DFT results

Q: What does rigid-ion Morse (force field) give for the (0 1 0) face of Ge1 O4 Si1 in Cmmm (9.2 Å film)?
A: The surface energy σ is 1.95 J/m^2.

Task: estimate the DFT (PBEsol) result for the (010) surface of HfZrTiN3 in Imm2 (6.7 Å film).
Answer: surface energy σ 1.58 J/m^2

Task: estimate the BLYP+D3(BJ) result for the (0 1 0) face of Br1 Cu1 Te2 in P21/c (7.2 Å film) (remark: doubtful: it includes the strain energy of another functional's geometry).
Answer: surface energy σ 0.56 J/m^2

Q: What does DFT (LDA) give for the (11-20) surface of TaP in P-6m2 (8.3 Å film) (remark: doubtful: it includes the strain energy of another functional's geometry)?
A: The surface energy σ is 2.86 J/m^2.

Q: What does vdW-DF-cx give for the (11-20) face of B2 N1 P1 in R3m (8.7 Å film) (remark: doubtful: it includes the strain energy of another functional's geometry)?
A: The surface energy σ is 0.83 J/m^2.

Q: What does PET-OMAD-S (machine-learned potential) give for the (11-20) face of Mo1 P1 in P63/mmc (12.9 Å film)?
A: The surface energy σ is 1.98 J/m^2.

Q: What does MACE-MPA-0 (machine-learned potential) give for the (10-10) face of Cl6 Cs5 Rb1 in P-3m1 (12.6 Å film)?
A: The surface energy σ is 0.35 J/m^2.

Q: What does DFT (PBEsol) give for the (0 0 1) face of Mo1 Pt2 in Immm (4.1 Å film)?
A: The surface energy σ is 2.83 J/m^2.

Q: What does PET-OMat-S (machine-learned potential) give for the (1 1 0) face of L10 NiFe in P4/mmm (10.5 Å film)?
A: The surface energy σ is 2.48 J/m^2.

Task: estimate the vdW-DF-cx result for the (0 1 0) face of MnP-type NiGe (6.9 Å film).
Answer: surface energy σ 1.87 J/m^2

Task: estimate the SCAN result for the (110) surface of CsCl-type CsBr in Pm-3m (15.0 Å film) (remark: doubtful: it includes the strain energy of another functional's geometry).
Answer: surface energy σ 0.17 J/m^2

Task: estimate the DFT (PBE) result for the (0 1 0) face of Cu1 Se2 in Pnnm (12.2 Å film) (remark: doubtful: it includes the strain energy of another functional's geometry).
Answer: surface energy σ 0.16 J/m^2

Q: What does DFT (r2SCAN) give for the (0 0 1) face of simple cubic Ge (16.3 Å film)?
A: The surface energy σ is 0.43 J/m^2.
Experimentally, Ge (Fd-3m) has a surface energy of 1.06 J/m² ({111} implied).

Q: What does SevenNet-l3i5 (machine-learned potential) give for the (11-20) face of Co1 Cu1 Pt1 in P3m1 (4.0 Å film)?
A: The surface energy σ is 1.89 J/m^2.

Q: What does DFT (PBEsol) give for the (100) surface of monoclinic InGaO3 in C2/m (12.7 Å film)?
A: The surface energy σ is 0.50 J/m^2.

Q: What does DFT (PBE) give for the (1 1 0) face of C5 Mo6 in C2/m (8.9 Å film)?
A: The surface energy σ is 1.79 J/m^2.

Task: estimate the DFT (PBE) result for the (1 0 0) face of Co1 O4 Sb1 in I-4m2 (7.8 Å film).
Answer: surface energy σ 0.81 J/m^2

Task: estimate the r2SCAN+rVV10 result for the (010) surface of Ta2O5 in Cmmm (6.5 Å film) (remark: doubtful: it includes the strain energy of another functional's geometry).
Answer: surface energy σ 0.95 J/m^2

Q: What does DFT (PBEsol) give for the (0 1 0) face of Al1 In1 N6 Sc4 in C2/m (4.7 Å film)?
A: The surface energy σ is 3.07 J/m^2.

Task: estimate the DFT (PBEsol) result for the (1 0 0) face of B2 Fe1 Mn1 in Pmn21 (8.9 Å film).
Answer: surface energy σ 3.53 J/m^2

Task: estimate the DFT (PBEsol) result for the (11-20) surface of CdSiNSb in P3m1 (5.9 Å film) (remark: doubtful: it includes the strain energy of another functional's geometry).
Answer: surface energy σ 0.49 J/m^2

Q: What does PET-OMat-S (machine-learned potential) give for the (10-10) face of N3 Sc2 V1 in P-3m1 (7.9 Å film)?
A: The surface energy σ is 2.10 J/m^2.

Q: What does PET-OMAD-S (machine-learned potential) give for the (11-20) face of Au1 Sb1 Te2 in R3m (4.1 Å film)?
A: The surface energy σ is 0.40 J/m^2.

Q: What does DFT (r2SCAN) give for the (11-20) face of C1 P1 Ti1 W1 in R3m (9.4 Å film)?
A: The surface energy σ is 2.13 J/m^2.

Q: What does PET-MAD-S 1.6 (machine-learned potential) give for the (1 0 0) face of alpha-ZrSi in Pnma (10.4 Å film)?
A: The surface energy σ is 2.55 J/m^2.

Q: What does PET-OMAD-S (machine-learned potential) give for the (0 1 0) face of α-PbF2 (5.8 Å film)?
A: The surface energy σ is 0.36 J/m^2.

Task: estimate the RPBE result for the (1 0 0) face of Ca1 Mn1 Si1 in P4/nmm (9.8 Å film) (remark: doubtful: it includes the strain energy of another functional's geometry).
Answer: surface energy σ 1.24 J/m^2

Task: estimate the DFT (PBEsol) result for the (0 1 0) face of Nb1 P3 Ta2 in Amm2 (4.9 Å film) (remark: doubtful: the cell's symmetry or starting geometry may have kept it from a lower structure).
Answer: surface energy σ 2.61 J/m^2

Task: estimate the DFT (PBE) result for the (10-10) surface of Hf2CO in R-3m (3.7 Å film) (remark: doubtful: it includes the strain energy of another functional's geometry).
Answer: surface energy σ 2.36 J/m^2

Q: What does DFT (PBE) give for the (10-10) face of Co1 Ni1 Te4 in P-3m1 (13.3 Å film)?
A: The surface energy σ is 0.52 J/m^2.

Q: What does DFT (PBEsol) give for the (1 1 0) face of Ga2 Ni1 Pt1 in P4/mmm (8.5 Å film)?
A: The surface energy σ is 0.95 J/m^2.

Task: estimate the DFT (PBEsol) result for the (0 1 0) face of Al5 As4 P1 in Cm (8.0 Å film).
Answer: surface energy σ 0.83 J/m^2